Q: What does r2SCAN meta-GGA give for VMoSi3Ge [Cm]?
A: The density of states within about 0.2 eV of the Fermi level is 0.340 states/eV per atom.

Task: estimate the MACE-MPA-0 (machine-learned potential) result for monoclinic Y4Sn3Ge [Cm].
Answer: formation energy -0.79 eV per atom

Q: What does PET-OMat-S (machine-learned potential) give for cubic LaNiSb [F-43m]?
A: The volume is 24.2 Å³ per atom.

Task: estimate the DFT (PBEsol) result for tetragonal RuNiCu [P4mm] (fixed CoNiCu cell) (remark: without LO-TO splitting).
Answer: highest zone-center phonon frequency 347 cm⁻¹

Q: What does r2SCAN meta-GGA give for Al3GaN2As2 [Cmm2]?
A: The formation energy is -0.60 eV per atom.

Q: What does PET-MAD-S 1.6+D3(BJ) (machine-learned potential) give for trigonal Ga4Al4TeSe7 [P3m1] (uniaxial strain ∥ [11-20]: +2%, transverse dimensions constant)?
A: The energy relative to the unstrained cell is 2.851 meV/atom and the uniaxial stress, positive in tension is 1.782 GPa.

Task: estimate the HSE06 hybrid DFT result for Sc4As3Te [Cmmm].
Answer: volume 21.5 Å³ per atom

Task: estimate the MACE-MPA-0 (machine-learned potential) result for Y2Ag2Te [P-6m2].
Answer: formation energy -0.67 eV per atom

Q: What does EAM (force field) give for tetragonal Ti6MoWCo4 [I4/mmm]?
A: The transverse speed of sound in a polycrystal is 2.697 km/s and the elastic Debye temperature is 364.4 K.

Task: estimate the r2SCAN meta-GGA result for trigonal NiCuBi2 [P-3m1].
Answer: volume 20.3 Å³ per atom

Q: What does rev-vdW-DF2 give for orthorhombic Ba2ScO3 [Immm]?
A: The density of states within about 0.2 eV of the Fermi level is 0.129 states/eV per atom.

Task: estimate the SOGGA result for monoclinic V3Mo [C2/m].
Answer: density of states within about 0.4 eV of the Fermi level 1.220 states/eV per atom